Computed values

bixbyite In2O3 [Ia-3], vacancy of In, charge -2, spin 1/2, on the In site with 6 O at a mean 2.19 Å, about C1 symmetry, nucleus: In with 6 O at 2.07 to 2.28 Å, 2.28 Å from the atom with the most spin
functional: PBEsol on HSE06 geometries
remark: this charge is never the stable one; the isotropic part lacks core polarization
Fermi contact hyperfine parameter a of ¹¹⁵In: -110 MHz
¹¹⁵In dipolar hyperfine coupling T (A∥ = A_iso + 2T): -1.08 MHz

indium gallium zinc oxide [No. 10], pair made of a Sn atom occupying an In lattice site and a Ga vacancy, Ga and Zn ordered in rows, charge -1, spin 1/2, on the In site with 6 O at a mean 2.19 Å, about C1 symmetry, nucleus: In with 6 O at 2.13 to 2.31 Å, 4.82 Å from the atom with the most spin
functional: HSE06
remark: the isotropic part lacks core polarization
Fermi contact hyperfine parameter a of ¹¹⁵In: -4.05 MHz
¹¹⁵In dipolar hyperfine coupling T (A∥ = A_iso + 2T): 0.17 MHz